DFT results

| crystal | space group | case | functional | remark | result |
|---|---|---|---|---|---|
| 2H-aluminium nitride | - | (Li_Al + Ga_Al) complex, charge -1, spin 1/2, about Cs symmetry, nucleus: N with 3 Al at 1.88 to 1.89 Å and 1 Ga at 1.97 Å, 2.97 Å from the atom with the most spin | PBEsol on HSE06 geometries | - | isotropic ¹⁴N hfcc 2.50 MHz; ¹⁴N anisotropic hyperfine constant b (A∥ = a + 2b) 2.60 MHz; ¹⁴N nuclear quadrupole coupling constant 1.17 MHz; net unpaired spin inside the atomic Voronoi polyhedron 0.049 electrons |
| wurtzite GaN | P63mc | Ge on Ga's site next to interstitial N, charge +1, spin 1/2, about C1 symmetry, nucleus: N with 4 Ga at 1.93 to 1.96 Å, 2.82 Å from the atom with the most spin | r2SCAN on HSE06 geometries | in a test radical the isotropic part was over 25% off the all-electron value | isotropic ¹⁴N hfcc 9.48 MHz; ¹⁴N anisotropic hyperfine constant b (A∥ = a + 2b) 2.24 MHz |
| cubic BN (boron nitride) | F-43m | (H_i + Si_B) complex, charge +1, spin 1/2, about C3v symmetry, nucleus: N with 4 B at 1.56 to 1.60 Å and 1 H at 1.79 Å, 1.79 Å from the atom with the most spin, mean of 3 alike | DD-PBE0 on HSE06 geometries | this charge is never the stable one | isotropic ¹⁴N hfcc 18.2 MHz; ¹⁴N anisotropic hyperfine constant b (A∥ = a + 2b) 3.33 MHz; ¹⁴N nuclear quadrupole coupling constant -0.41 MHz; net unpaired spin inside the atomic Voronoi polyhedron 0.054 electrons |
| beta-Si3N4 | P63/m | Cd on Si's site, charge 0, spin 1, about Cs symmetry, nucleus: N with 2 Si at 1.64 to 1.66 Å and 1 Cd at 2.03 Å, 3.41 Å from the atom with the most spin, mean of 2 alike | r2SCAN on HSE06 geometries | in a test radical the isotropic part was over 25% off the all-electron value | isotropic ¹⁴N hfcc 2.27 MHz; ¹⁴N anisotropic hyperfine constant b (A∥ = a + 2b) 1.73 MHz |